[HLE17] CdZn₃O₄ (Amm2): hole conductivity effective mass (directional harmonic mean) = 0.844 m₀
[DFT-PBEsol] HfW2C2 (Immm), on the lattice of TiW2C2: electronic DOS in a window of about ±0.2 eV centered on the Fermi energy = 0.370 states/eV per atom
[CAM-B3LYP+SOC] Na2GeTeO6 (R-3), on the lattice of Na2TiTeO6: calculated band gap = 4.93 eV
[PET-OMat-S (machine-learned potential)] Cs₂LiTlCl₆ (Fm-3m): average volume per atom = 29.8 A^3/atom
[DFT-r2SCAN] CaLa₂SnO₆ (R3), on the lattice of PbLa2SnO6: static k value = 21.6
[vdW-DF-C09] half-Heusler ScPdSb, +0.5% biaxial strain in the (001) plane: strain-induced change in total energy = 0.495 meV per atom, average in-plane stress (tensile positive) = 0.756 GPa
[DFT-PBEsol] HgMg₃TeSe₃ (Amm2): electron effective mass m* = 0.11 m₀
[vdW-DF2] SnGe₃Pb₆ (I-4m2): electronic DOS in a window of about ±0.2 eV centered on the Fermi energy = 0.289 states/eV per atom
[SCAN] CoSc3N (Pm-3m): total magnetic moment per atom = 0.42 μ_B/atom
[DFT-PBEsol] ZnLaNi₂As₂ (P-3m1): electronic DOS in a window of about ±0.2 eV centered on the Fermi energy = 0.605 states/eV per atom, VRH shear modulus G = 43.19 GPa, Young's modulus (Voigt–Reuss–Hill average) = 115.7 GPa, elastic tensor component C11 = 210.2 GPa, elastic tensor component C12 = 87.16 GPa, elastic tensor component C13 = 77.67 GPa
[HLE17] BaCa₂O₃ (Immm), on the lattice of BaSr2O3: calculated minimum direct band gap = 3.537 eV
[HSE03] RhNiZn2 (P4/mmm): electronic DOS in a window of about ±0.2 eV centered on the Fermi energy = 0.263 states/eV per atom, mean carrier speed at the Fermi energy = 6.161 10⁵ m/s